Computed values

Within r2SCAN+D3(BJ), a 2D form of SnCdSe₂ (+3% uniaxial strain along the shortest lattice vector, other dimensions fixed) (remark: doubtful) is found to have a valence band maximum below the vacuum level of 5.67 eV.
HfZrO4 in R-3m (at 4.5 GPa) was studied in DFT-PBEsol (remark: without LO-TO splitting), where its highest-frequency Γ mode without LO–TO splitting equals 603 1/cm.
Within DFT-PBEsol, PbSiF₆ in R-3, rhombohedral is found to have a cell volume per atom of 13.3 Å³ per atom.
Within DFT-PBE, Cd3CS in Pmmm (on the lattice of Cd3CSe) is found to have an average DOS within approximately ±0.2 eV of the Fermi level of 0.080 states/eV per atom.
A 2D form of Sb₄S₃Te₃ (+0.5% in-plane biaxial strain) was studied in PBE+D3(BJ), where its calculated band gap equals 0.88 eV.
Within PW91, SnGe₃Se₃Te in Pm, monoclinic (remark: doubtful) is found to have a conduction-band effective mass of 0.38 m_e.
Within SevenNet-l3i5 (machine-learned potential), CoPtNi₆ in P4/mmm, tetragonal is found to have a cell volume per atom of 11.5 Å³ per atom.
A sheet of CuMgO2 was studied in DFT-PBE, where its average DOS within approximately ±0.2 eV of the Fermi level equals 0.423 states/eV per atom.
Na₂PO₈I in P3, trigonal was studied in SevenNet-0 (machine-learned potential) (remark: without LO-TO splitting), where its highest-frequency Γ mode without LO–TO splitting equals 979 1/cm.
Within DFT-PBEsol, Mg2CdZnTe4 in Pm (remark: doubtful: it includes the strain energy of another functional's geometry) is found to have an enthalpy of formation of -0.58 eV per atom.
Within PBE0, Cd₂GaTaP₄ in Pmm2, orthorhombic is found to have a calculated band gap of 1.41 eV.
PtGeSi in I-4m2, tetragonal was studied in MACE-MPA-0 (machine-learned potential), where its enthalpy of formation equals -0.05 eV per atom.
Within DFT-PBE, half-Heusler DyPtBi ((001)-plane biaxial strain: -2.25%, cell clamped out of plane) is found to have a mean in-plane normal stress in the tension-positive convention of -4.743 GPa.
Hf3ZrS8 in Amm2 was studied in DFT-PBEsol, where its enthalpy of formation equals -1.38 eV per atom.
Sc3AlN in Pm-3m was studied in DFT-PBE, where its enthalpy of formation equals -1.08 eV per atom.
Within DFT-PBEsol, La₂YTaO₇ in Cmmm, orthorhombic (remark: doubtful) is found to have a conduction-band effective mass of 0.77 m_e.
Within WC, Cs₂HfZrBr₆ in P-3m1, trigonal is found to have an average DOS within approximately ±0.2 eV of the Fermi level of 0.568 states/eV per atom.
Within rVV10, Hf4GaN3 in P63/mmc is found to have an average DOS within approximately ±0.4 eV of the Fermi level of 0.230 states/eV per atom.
BaSr2Sn3O9 in P4/mmm (+1.5% biaxial strain in the (001) plane) was studied in DFT-PBEsol, where its cell volume per atom equals 13.9 Å³ per atom.
Within DFT (r2SCAN), WSn₂S₆ in P-3m1, trigonal is found to have a calculated band gap of 0.00 eV.
Within PET-OMat-S (machine-learned potential), Nb7MoN8 in Pmm2 (+1.6% biaxial strain in the (010) plane) is found to have a cell volume per atom of 11.0 Å³ per atom.
SnGeO₄ in P-42₁m, tetragonal was studied in DFT (r2SCAN), where its cell volume per atom equals 10.7 Å³ per atom.
Within PBE+U, double perovskite Ba₂MnWO₆ is found to have an enthalpy of formation of -2.79 eV per atom.
ZrTaHf₂N₄ in R-3m, rhombohedral was studied in DFT-PBEsol, where its average DOS within approximately ±0.2 eV of the Fermi level equals 0.350 states/eV per atom.
ZrSnO4 in Cmmm was studied in SevenNet-l3i5 (machine-learned potential), where its cell volume per atom equals 13.0 Å³ per atom.
Cd₈S₇Se in P3m1, trigonal (uniaxial strain ∥ [1-100]: +1.5%) was studied in PBEsol+D3(BJ), where its calculated direct gap Eg,dir equals 0.837 eV.
Ti₂MnIr in P4/mmm, tetragonal was studied in SevenNet-l3i5 (machine-learned potential), where its second-order elastic constant C44 equals 61.99 GPa, its Poisson's ratio (Voigt–Reuss–Hill average) equals 0.360, its polycrystalline longitudinal sound velocity equals 4.900 km s⁻¹, its transverse sound velocity vt of the polycrystalline aggregate equals 2.290 km s⁻¹ and its Debye temperature ΘD from the average sound velocity equals 315.1 K.
Within r2SCAN+rVV10, HfOTe in P-6m2, hexagonal (in the unit cell of PtOTe) (remark: doubtful: a control may not isolate what it is meant to, or may not be quite as described) is found to have an average DOS within approximately ±0.2 eV of the Fermi level of 0.032 states/eV per atom.
Ni₈CAs in P4/mmm, tetragonal was studied in DFT-PBEsol, where its average DOS within approximately ±0.2 eV of the Fermi level equals 1.415 states/eV per atom, its spin polarization P close to the Fermi level equals -42.25 % and its largest atomic spin magnetic moment equals 0.715 μB.
Sn₄GeS₅Se₅ in P3m1, trigonal (uniaxial strain ∥ [11-20]: -1%) was studied in PET-OMat-S+D3(BJ) (machine-learned potential), where its strain energy per atom equals 0.717 meV/atom and its uniaxial stress σ (positive in tension) equals -0.970 GPa.
Within DFT (r2SCAN), AgCuAl₂ in P3m1, trigonal is found to have a calculated band gap of 0.00 eV.
Cd2Zn6S6TeSe in Pm was studied in DFT (LDA), where its hole conductivity effective mass (directional harmonic mean) equals 0.273 m_e.